Simulation summary

Task: estimate the r2SCAN meta-GGA result for wurtzite Al0.83Sc0.17N with In on 8.33% of the cation sites (stress-free, one quasi-random Al36Sc8In4N48 cell, uniform polarization reversal through the layered hexagonal structure) (remark: not checked against measurements).
Answer: polarization switching barrier 194.1 meV per formula unit, total energy change on polarization reversal with the dopant configuration frozen 2.8 meV per formula unit and c-axis spontaneous polarization, half the polarization change on switching 122.1 μC/cm²

Q: What does HSE06 on r²SCAN geometries give for an O atom (bonded to 1 Ga and 2 Zn; 3.10 Å from the defect) at interstitial H (charge -1; as H on metal; nearest metals Zn at 1.6 Å, Zn at 1.7 Å, Zn at 2.9 Å, In at 2.9 Å and Ga at 3.0 Å) in a-In–Ga–Zn–O with cation ratio In:Ga:Zn = 5:1:3 (remark: such values missed their lab check; a learned potential made the glass; usually not the lowest form at this charge; the sign means little, as η is near 1)?
A: The ¹⁷O C_Q is 5.13 MHz.

Q: What does B2GP-PLYP-D3(BJ)//ωB97X-D3(BJ) give for the gas-phase ion-pair dissociation e⁻ + MoO$_2$ClI → MoO$_2$Cl⁺ + I⁻ + e⁻ (remark: not checked against measurements)?
A: The 0 K thermochemical limit for the reaction is 9.30 eV.

Q: What does transition-state theory on optB88-vdW//r²SCAN+rVV10 give for the reaction Ru(EtCp)2 → Ru(EtCp)* + EtCp* (Ru(EtCp)2 = bis(ethylcyclopentadienyl)ruthenium) at a full inhibitor layer of butanal (bound by butanal → C4H7O* + ½ H2; 6.1 per nm²), less one molecule per cell, on Co(0001) (clean surface) (in-plane cell area 1.47 nm², pressure of the gas 10 Pa) (remark: not checked against measurements; from a constrained structure, not a true saddle; the inhibitors move aside, over an unknown barrier; the reference layer relaxed to a lower form; with estimated vibrations)?
A: The log10(k/s⁻¹) from the adsorbed state at 250 °C is -56.4.

Q: What does transition-state theory on r²SCAN+rVV10 give for the reaction SiH2I2 → SiH2I* + I* at a full inhibitor layer of (dimethylamino)trimethylsilane (bound by SiMe3(NMe2) → SiC5H14N* + ½ H2; 2.0 per nm²), less one molecule per cell, on W(110) (clean surface) (in-plane cell area 1.48 nm², pressure of the gas 10 Pa) (remark: not checked against measurements; an upper limit; with estimated vibrations)?
A: The log10 of the reactive sticking probability at 400 °C is 0.0.

Task: estimate the r²SCAN+rVV10 result for the reaction Si-N + CH3OH → Si-OCH3 + H-N of one molecule with one Si-N bond in amorphous Si$_{36}$N$_{22}$C$_{28}$H$_{54}$ (SiCN:H, [H] = 39 at.%) (at one 1.75 Å bond picked for a low transition state, with the attacked Si bonded to 1 H and 3 N, and the leaving N to 3 Si at angles of 113° and 122° to the bond, at the transition state) (remark: the glass is a bond-switching model; the highest of 2 saddles).
Answer: imaginary frequency ω$_i$ of the unstable mode in an otherwise rigid glass 1013 cm-1, d(Si–N) between the attacked and leaving atoms 1.89 Å, separation between the Si under attack and the incoming molecule's O 2.01 Å, distance between the O of the molecule and the transferred H 1.26 Å and distance between the leaving N and the transferred H 1.25 Å

Q: What does r2SCAN meta-GGA give for monoclinic P21/c ZrO$_2$ doped with 6.25% Ce on the cation sites (in-plane lattice fixed to the polar phase's (111) plane at +1% biaxial strain, most stable orientation of this phase, one Zr$_{30}$Ce$_2$O$_{64}$ special quasirandom structure) (remark: not checked against measurements)?
A: The average clamped static dielectric constant is 22.9, the static permittivity normal to the film at fixed strain, with its long axis at about 55° to the film's normal, its twofold axis at about 55° to the film's normal and the normal within its obtuse angle is 24.1, the mean high-frequency relative permittivity is 5.16, the smallest principal component of the clamped static dielectric tensor is 20.2, the intermediate principal static κ at fixed strain is 23.5 and the largest principal static ε$_r$ at constant strain is 24.8.

Q: What does DFT-LDA give for wurtzite GaN with Ca on 16.7% of the cation sites and Si on 16.7% of the cation sites ((0001) film at +2% biaxial strain, one quasi-random Ga32Ca8Si8N48 cell, single domain) (remark: the same calculation in r2SCAN+rVV10 missed its lab check)?
A: The effective piezoelectric coefficient d$_{33}$,f of a clamped film along the film normal is 4.70 pm/V.

Q: What does RPBE//rev-vdW-DF2 give for H$_2$* → 2 H* on CH$_2$CHCH$_2$-precovered Rh(111) (2.0 CH$_2$CHCH$_2$/nm²) (surface cell area 1.01 nm²) (remark: not checked against measurements; it may split as it lands)?
A: The reaction energy E$_{rxn}$, non-interacting separate adsorbates is -0.58 eV.

Task: estimate the RPBE//PBE0-D3(BJ) result for the gas-phase reaction WF3 → WF2 + F (remark: spin-orbit coupling is treated only roughly; a ground state's spin is unsure).
Answer: ΔH$_{rxn}$ at 298 K 539.4 kJ/mol

Task: estimate the ωB97M(2) with measured sublimation enthalpies and rev-vdW-DF2's formation energy of the solid result for the reaction Co(EtCp)2(g) + 2 SiH4(g) → CoSi2(s) + 2 cyclo[C(CHCH3)CHCHCHCH](g) + 5 H2(g) (remark: the same calculation in ωB97M-V missed its lab check).
Answer: enthalpy of reaction at 298 K 1.57 eV

Task: estimate the harmonic transition-state theory on r²SCAN+rVV10//rev-vdW-DF2 result for cyclo[CH$_2$CH$_2$CH$_2$CH$_2$CH$_2$]* + * → cyclo[CH$_2$CH$_2$CH$_2$CH$_2$CH]* + H* on CoAl(110) (Al/Co-terminated) (remark: the same calculation in rev-vdW-DF2 missed its lab check on barriers; the slab's lower magnetic state isn't used).
Answer: log10 of the forward rate constant in s⁻¹ at 200 °C 6.9, log10 of the forward rate constant in s⁻¹ at 300 °C 7.9, log10 of the forward rate constant in s⁻¹ at 400 °C 8.7, log10 k$_b$ (s⁻¹ per site, unit coverages) at 300 °C 5.0 and log10 of the reactive uptake coefficient per gas-surface collision at T = 300 °C -3.0

Task: estimate the HSE06 hybrid DFT result for B$_\text{i}$ in baddeleyite-type hafnia (μ$_{tot}$(q = -1) = 0 μB, μ$_{tot}$(q = -2) = 1 μB) (remark: one charge is never the lowest (negative U); such barriers missed their lab check, and real ones can be far lower).
Answer: classical electron-capture energy barrier from the crossing of the configuration-coordinate curves, initial charge -1 0.13 eV

Q: What does RPBE//rev-vdW-DF2 give for cyclo[C(CH2CH3)(SiH3)CHCHCHCH] adsorbed on Ni/Si-terminated NiSi(010) (axes b < a < c) (remark: the same calculation in rev-vdW-DF2 missed its lab check on binding energies)?
A: The free energy of adsorption with harmonic vibrational contributions at 200 °C and 10 Pa is 0.65 eV, the free energy of adsorption with harmonic vibrational contributions at 300 °C and 10 Pa is 0.98 eV and the free energy of adsorption with harmonic vibrational contributions at 400 °C and 10 Pa is 1.31 eV.

Q: What does r2SCAN meta-GGA give for the Ru(0001)/β-Si$_3$N$_4$(0001) CSL heterointerface containing Al (optimal segregation site, A = 1.58 nm² per solute, coincidence lattice of 25:3 surface meshes, azimuthal rotation 30°, Si$_3$N$_4$ strained by 2.6% and 2.6%) (remark: an idealized interface, with no sites tried inside the Si3N4)?
A: The nearest N neighbor distance of the Al solute is 1.93 Å, the nearest Ru neighbor distance of the Al solute is 2.66 Å, the Bader charge of the Al solute is 1.96 e, the m$_{Hirshfeld}$ of the Al solute is 0.00 μ_B and the Voronoi volume of the Al solute is 14.9 Å3.

Task: estimate the LAK result for rhombohedral tin arsenide (Sn$_4$As$_3$) (R$\bar{3}$m, no. 166) (r2SCAN-relaxed structure) (remark: without dispersion, so weakly bound layers or chains may lie too far apart).
Answer: product of bulk resistivity and electron mean free path for current along a, with constant mean free path 17.2 ×10⁻¹⁶ Ω m², c-axis ρ₀λ figure of merit in the constant-mean-free-path approximation 31.2 ×10⁻¹⁶ Ω m² and resistivity times electron mean free path (same λ for all states, from the directional mean of the conductivity) 20.2 ×10⁻¹⁶ Ω m²

Q: What does r²SCAN+rVV10 give for the reaction Si-H* + SiMe3(NMe2) → Si-SiMe3* + HNMe2 (ligand exchange on a hydrogen-ended surface) on H-terminated Si(110) with one H per top-layer Si atom (1.25 nm² surface cell)?
A: The product-state bond length of the newly formed Si–Si bond is 2.40 Å.

Q: What does ωB97M-V//ωB97X-D3(BJ) give for the gas-phase silylation Ru(MeCp)2 + SiH4 → Ru(MeCp)(SiH3) + MeCpH (MeCpH: 1-methylcyclopentadiene)?
A: The Eckart κ(T) for the highest transition state at T = 100 °C is 1, the Eckart κ(T) for the highest transition state at T = 200 °C is 1, the Eckart κ(T) for the highest transition state at T = 300 °C is 1 and the Eckart κ(T) for the highest transition state at T = 400 °C is 1.

Task: estimate the r²SCAN with semicore states result for an O atom (bonded to 1 In and 3 Zn at 1.90 to 2.23 Å) in amorphous ternary oxide containing indium and zinc in a mole ratio of 1 to 5 (quenched, defect-free, sample ID 1) (remark: such values missed their lab check; a learned potential made the glass).
Answer: ¹⁷O C_Q -2.44 MHz

Q: What does a collision-limit estimate on CCSD(T)//PBE0-D3(BJ) give for the gas-phase reaction GeCl2(NH3) → GeCl2 + NH3 (remark: not checked against measurements)?
A: The upper-bound log10 k(p→∞) at 200 °C, with k in s⁻¹ is 8.1, the upper-bound log10 k(p→∞) at 300 °C, with k in s⁻¹ is 9.7 and the upper-bound log10 k(p→∞) at 400 °C, with k in s⁻¹ is 10.7.

Task: estimate the r²SCAN + harmonic transition-state theory result for a threefold-coordinated Ge with two Si and one Ge neighbours and an unpaired dangling bond, near SiO$_2$ on relaxed Si$_{0.75}$Ge$_{0.25}$(001) (1.4 Å into the Si0.75Ge0.25 from interface 1, total charge 0, reaction: Ge• + H2 → Ge-H + H) (remark: one path at one site in one model; the released atom ends up bonded, not free; only H's modes are counted; no tunnelling; the same calculation in HSE06 missed its lab check).
Answer: H/D KIE for the reverse step at 125 °C 3.9 and H/D KIE for the reverse step at 400 °C 2.2

Task: estimate the r²SCAN+rVV10 result for wurtzite-type GaN with yttrium substituted on 16.7% of the cation sites ((0001)-oriented film at 0% biaxial strain, single Ga$_{40}$Y$_8$N$_{48}$ special quasirandom structure, monodomain) (remark: not checked against measurements).
Answer: stress-form piezoelectric constant (e33) 1.36 C/m2, stress-form piezoelectric constant (e31) -0.59 C/m2, stress-form piezoelectric constant (e15) -0.36 C/m2 and e31,f piezoelectric coefficient of a substrate-clamped film -1.14 C/m2

Q: What does HSE06-D3(BJ)//r²SCAN+rVV10 give for the reaction Al(CH3)3(g) → Al(CH3)2* + CH3* (dissociative adsorption; Al(CH3)2 goes to the P atom and CH3 to the In atom) at the two atoms of one dimer (bare In and bare P) on (2×4) mixed-dimer phase of the bare InP(001) surface (2.77 nm² surface cell) (remark: not checked against measurements)?
A: The E$_{ads}$ before reaction (negative = bound) is -1.26 eV and the energy of reaction, from isolated reactants to product is -1.20 eV.

Task: estimate the r²SCAN+rVV10 result for monoclinic (P21/c) HfO2 with Ce on 3.12% of the cation sites (stress-free, one quasi-random Hf31CeO64 cell) (remark: not checked against measurements).
Answer: E − E_Pca2_1 -36.3 meV per formula unit